First-principles data

1. RuIr in #8: PBEsol density of states within about 0.4 eV of the Fermi level 0.930 states/eV per atom
2. LaIrAl in P-62m: PBEsol density of states within about 0.4 eV of the Fermi level 0.693 states/eV per atom
3. Pd3NiCu2 in P4/mmm, neutral Pd vacancy (next to 8 Cu), 24-atom cell: PBEsol density of states within about 0.4 eV of the Fermi level 1.006 states/eV per atom, spin polarisation near the Fermi level -40.32 %, net spin moment of the cell 5.253 μB, largest spin moment on one atom 0.884 μB
4. SrNi$_{4}$O$_{8}$ in #166, Co dopant on a Ni site (site 1 of 2), 25% Co: LDA+U density of states within about 0.4 eV of the Fermi level 0.281 states/eV per atom, spin polarisation near the Fermi level 99.86 %, net spin moment of the cell 1 μB, largest spin moment on one atom 0.541 μB
5. Sc$_{3}$HfAl$_{8}$ in #160, Y dopant on a Sc site (next to 12 Al, 1 Hf and 3 Sc), 1 in 12: HSE06 density of states within about 0.4 eV of the Fermi level 0.367 states/eV per atom
6. ZrAuAl$_{2}$ in #123, neutral Au-site vacancy, 32-atom cell: HSE06 density of states within about 0.4 eV of the Fermi level 0.370 states/eV per atom
7. Ti8O15 in P-1, F substituting for O (site 14 of 15), 1 in 30: LDA density of states within about 0.4 eV of the Fermi level 0.537 states/eV per atom, net spin moment of the cell 0.002 μB, largest spin moment on one atom 0.001 μB
8. Sn$_{5}$Ge$_{9}$ in #44: MGGAC density of states within about 0.4 eV of the Fermi level 0.028 states/eV per atom
9. WRu$_{3}$Ge$_{4}$ in #146, neutral antisite Ru on the W sublattice, 32-atom cell: HISS density of states within about 0.4 eV of the Fermi level 0.333 states/eV per atom
10. AgCu$_{7}$ in #65, Au dopant on an Ag site, 1 in 4: HSE06 density of states within about 0.4 eV of the Fermi level 0.218 states/eV per atom
11. ZnGa3Al12 in P4/mmm, neutral Al vacancy (site 1 of 5), 32-atom cell: HSE06 density of states within about 0.4 eV of the Fermi level 0.347 states/eV per atom
12. Al$_{5}$N$_{4}$P in #119, neutral N self-interstitial, 50-atom cell: GAM density of states within about 0.4 eV of the Fermi level 0.060 states/eV per atom